## amorphous InGaZnO4 quenched at 270 K/ps, O atom (bonded to 2 In and 2 Zn; 3.50 Å from the defect) at an O vacancy holding one H (charge +1; as H on metal; the missing O was bonded to 1 In and 3 Zn; nearest metals Zn at 1.9 Å, Zn at 2.3 Å, In at 2.6 Å, Zn at 2.9 Å and Ga at 3.2 Å)
r2SCAN meta-GGA results
remark: not checked against measurements; a learned potential made the glass; includes a lasting rearrangement of the glass; without the cell's charged background, about 0.2 eV higher per unit of positive charge; with the core hole its sign may differ
initial-state O 1s core-level shift (CLS) from the mean O binding energy in the defect-free film: -0.81 eV
defect-induced initial-state shift in the O 1s binding energy of the same atom: -0.28 eV